DFT results

r2SCAN+rVV10 gives ZrO$_{2}$:Ca (Pca2₁, 3.12% cation-site substitution, 1.56% of O sites vacant for charge balance) ((111) film, +2% epitaxial strain, one Zr$_{31}$CaO$_{63}$ SQS supercell) an effective coordination number of Ca of 6.0, a mean Ca bond length of 2.319 Å, an effective coordination number of Zr of 6.5, a mean Zr bond length of 2.150 Å, an effective coordination number of O of 3.3 and a mean O bond length of 2.153 Å. r2SCAN+rVV10 predicts that Ca-doped antipolar orthorhombic Pbca HfO$_{2}$ with 3.12% Ca on the cation sites and 1.56% charge-compensating O vacancies on the O sites (polar-phase (001) in-plane lattice, ε$_{∥}$ = -1%, this phase in its lowest-energy epitaxial orientation, single quasirandom Hf$_{31}$CaO$_{63}$ supercell) has an effective coordination number of Ca of 6.0, a mean Ca bond length of 2.290 Å, an effective coordination number of Hf of 6.7, a mean Hf bond length of 2.124 Å, an effective coordination number of O of 3.4 and a mean O bond length of 2.125 Å.